BAs (F-43m) with Cd on 3.12% of the B sites (1.1×10²¹ cm⁻³), periodic array of neutral dopants, at the undoped r2SCAN lattice, no spin-orbit coupling; TASK on r2SCAN geometries (remark: the same calculation in HSE06 missed its lab check; the mass is rough, as the band is strongly mixed); optical effective mass of the valence-band holes: 0.350 m_0; unscreened plasma frequency: 2.12 eV
Ge-substituted AlAs (F-43m, 3.12% Ge occupancy on the As site, 6.8×10²⁰ cm⁻³), periodic array of neutral dopants, at the undoped r2SCAN lattice, no spin-orbit coupling; HSE06 on r2SCAN geometries (remark: this method missed its lab check; the mass is rough, as the band is strongly mixed); optical effective mass of the valence-band holes: 0.536 m_0; unscreened plasma frequency: 1.33 eV
C-substituted AlAs (F-43m, As-site dopant fraction 6.25%, dopant concentration 1.4×10²¹ cm⁻³), periodic array of neutral dopants, at the undoped r2SCAN lattice, no spin-orbit coupling; LAK on r2SCAN geometries (remark: the same calculation in HSE06 missed its lab check); optical effective mass of the valence-band holes: 0.598 m_0; unscreened plasma frequency: 1.77 eV
Ge (Fd-3m) with Mg on 1.56% of the Ge sites (6.8×10²⁰ cm⁻³), periodic array of neutral dopants, at the undoped r2SCAN lattice, no spin-orbit coupling, conduction band edge taken at L; LAK on r2SCAN geometries (remark: the same calculation in HSE06 missed its lab check; the band is ill-defined at some k-points; the mass is rough, as the band is strongly mixed); optical effective mass of the valence-band holes: 0.379 m_0; unscreened plasma frequency: 2.23 eV
Be-substituted SiGe (F-43m, 3.12% Be occupancy on the Ge site, 7.3×10²⁰ cm⁻³), ordered alloy, periodic array of neutral dopants, at the undoped r2SCAN lattice, no spin-orbit coupling; LAK on r2SCAN geometries (remark: the same calculation in HSE06 missed its lab check); optical effective mass of the valence-band holes: 0.370 m_0; unscreened plasma frequency: 2.34 eV
Zn-substituted AlAs (F-43m, 1.56% Zn occupancy on the Al site, 3.4×10²⁰ cm⁻³), periodic array of neutral dopants, at the undoped r2SCAN lattice, no spin-orbit coupling; LAK on r2SCAN geometries (remark: the same calculation in HSE06 missed its lab check); optical effective mass of the valence-band holes: 0.610 m_0; unscreened plasma frequency: 0.879 eV
InAlP2 (space group P-4m2) with 12.5% of the Al atoms replaced by Zn (1.4×10²¹ cm⁻³), ordered alloy, periodic array of neutral dopants, at the undoped r2SCAN lattice, no spin-orbit coupling; HSE06 on r2SCAN geometries (remark: this method missed its lab check); optical effective mass of the valence-band holes: 0.643 m_0; unscreened plasma frequency: 1.71 eV
Mg-substituted AlP (F-43m, 3.12% Mg occupancy on the Al site, 7.6×10²⁰ cm⁻³), periodic array of neutral dopants, at the undoped r2SCAN lattice, no spin-orbit coupling; HSE06 on r2SCAN geometries (remark: this method missed its lab check); optical effective mass of the valence-band holes: 0.652 m_0; unscreened plasma frequency: 1.27 eV